Computed values

We ran LDA on the (10-11) surface of Nb7Ir6 (space group R-3m) (4.5 Å film) and found that its vacuum work function is 4.15 eV.
We ran HSE06 on a (101)-oriented Ca4AlSn3 surface (space group I4/mcm) (film thickness 5.3 Å) and found that its vacuum work function is 2.96 eV.
We ran PBEsol on a (010)-oriented MgAu3Zn4 surface (space group C2/m) (film thickness 3.6 Å) and found that its vacuum work function is 4.16 eV.
We ran HSE06 on the (11-20) surface of SrMg2Rh (space group R3m) (9.2 Å film) and found that its vacuum work function is 3.16 eV.